| compound | space group | system | functional | volume [Å³/atom] |
|---|---|---|---|---|
| C18H12N2Se2 | P-1 | at 2 GPa | rVV10 | 9.6 |
| tetragonal Ti₁₀Zn₈GaGe | I4/mmm, No. 139 | - | r2SCAN+SOC | 15.2 |